{"compound": "ZrSnS4", "space_group": "Imma", "method": "PET-MAD-S 1.6+D3(BJ) (machine-learned potential)", "E_form [eV/atom]": -1.21}
{"compound": "Rh2SnY", "space_group": "P63/mmc, No. 194", "method": "r2SCAN", "E_form [eV/atom]": -0.79}
{"compound": "SnTe2Y3", "space_group": "Immm, No. 71", "method": "AM05", "E_form [eV/atom]": -1.25}
{"compound": "Pb4Cd2S3Se3", "space_group": "C2/m", "method": "PBEsol", "E_form [eV/atom]": -0.52}
{"compound": "Au8AgIn2", "space_group": "Immm", "method": "HSE06", "remark": "doubtful: it includes the strain energy of another functional's geometry", "E_form [eV/atom]": -0.10}
{"compound": "Al2Au3", "space_group": "R-3m, No. 166", "method": "r2SCAN+D4", "E_form [eV/atom]": -0.25}
{"compound": "Na2HfI6", "space_group": "R-3", "system": "sheet, 1 layer", "method": "r2SCAN+D3(BJ)", "E_form [eV/atom]": -1.44}
{"compound": "BaPb4S4Te", "space_group": "Imm2, No. 44", "method": "MS1", "remark": "doubtful: it includes the strain energy of another functional's geometry", "E_form [eV/atom]": -0.80}
{"compound": "Hg4Mg2MnTe8Zn", "space_group": "I-42m, No. 121", "method": "MACE-MPA-0 (machine-learned potential)", "E_form [eV/atom]": -0.39}
{"compound": "HfNTi2", "space_group": "Cmmm, No. 65", "method": "r2SCAN+SOC", "E_form [eV/atom]": -1.12}
{"compound": "AlC2Nb", "space_group": "R-3m, No. 166", "method": "vdW-DF-cx", "remark": "doubtful: it includes the strain energy of another functional's geometry", "E_form [eV/atom]": -0.12}
{"compound": "GaInSe2", "space_group": "Pmm2, No. 25", "method": "r2SCAN", "remark": "doubtful: it includes the strain energy of another functional's geometry", "E_form [eV/atom]": -0.66}
{"compound": "GeHf3Nb3Si2", "space_group": "P-62m, No. 189", "method": "SevenNet-l3i5 (machine-learned potential)", "E_form [eV/atom]": -0.50}
{"compound": "Li2MgZnN2", "space_group": "R3m", "method": "SCAN+rVV10", "remark": "doubtful: it includes the strain energy of another functional's geometry", "E_form [eV/atom]": -0.67}
{"compound": "B8Co2MnNi4Pt", "space_group": "Cm, No. 8", "method": "MACE-MPA-0 (machine-learned potential)", "E_form [eV/atom]": -0.23}
{"compound": "Ru2Si2Zr", "space_group": "I4/mmm, No. 139", "method": "HSE06", "remark": "doubtful: it includes the strain energy of another functional's geometry", "E_form [eV/atom]": -0.97}
{"compound": "CaPt3Sc2", "space_group": "P4/mmm, No. 123", "method": "HSE06", "remark": "doubtful: it includes the strain energy of another functional's geometry", "E_form [eV/atom]": -1.25}
{"compound": "Fe3O12Sc4V", "space_group": "P-1, No. 2", "method": "PBEsol", "remark": "doubtful", "E_form [eV/atom]": -2.57}
{"compound": "Ge3S4Si", "space_group": "C2, No. 5", "method": "SevenNet-l3i5 (machine-learned potential)", "remark": "doubtful: it includes the strain energy of another functional's geometry", "E_form [eV/atom]": -0.28}
{"compound": "Ba4Mg5La", "space_group": "P4/mmm", "method": "r2SCAN+SOC", "remark": "doubtful: it includes the strain energy of another functional's geometry", "E_form [eV/atom]": -0.05}
{"compound": "Se3TeZr2", "space_group": "Cm, No. 8", "system": "ultrathin sheet, number of layers: 1", "method": "rVV10", "E_form [eV/atom]": -1.09}
{"compound": "Co8N", "space_group": "Fm-3m", "method": "HSE06", "remark": "doubtful: it includes the strain energy of another functional's geometry", "E_form [eV/atom]": 0.05}
{"compound": "MgY2HfO6", "space_group": "P21/c", "method": "HSE06", "E_form [eV/atom]": -3.49}
{"compound": "Se2SnZn", "space_group": "P63mc, No. 186", "method": "r2SCAN+D3(BJ)", "E_form [eV/atom]": -0.49}
{"compound": "GeInS3", "space_group": "P-31m, No. 162", "method": "PBEsol+D3(BJ)", "E_form [eV/atom]": -0.57}
{"compound": "Co2Ir3Y", "space_group": "Cmmm, No. 65", "method": "LDA", "remark": "doubtful: it includes the strain energy of another functional's geometry", "E_form [eV/atom]": -0.22}
{"compound": "Al2Co2Ni3", "space_group": "C2/m, No. 12", "method": "r2SCAN", "remark": "doubtful: it includes the strain energy of another functional's geometry", "E_form [eV/atom]": -0.33}
{"compound": "HfNb2Sn2Zr", "space_group": "I4mm, No. 107", "method": "PBEsol", "E_form [eV/atom]": -0.41}
{"compound": "Ba4Ga", "space_group": "I4/m, No. 87", "method": "PET-MAD-S 1.6 (machine-learned potential)", "E_form [eV/atom]": -0.19}
{"compound": "CdHg2S4Se6Zn7", "space_group": "Cm, No. 8", "method": "PBEsol", "E_form [eV/atom]": -0.57}
{"compound": "Sc3RhCu2Al3", "space_group": "P-62m", "method": "BLYP", "remark": "doubtful: it includes the strain energy of another functional's geometry", "E_form [eV/atom]": -0.64}
{"compound": "AlLaO6Y2", "space_group": "R3, No. 146", "method": "SevenNet-l3i5+D3(BJ) (machine-learned potential)", "E_form [eV/atom]": -3.40}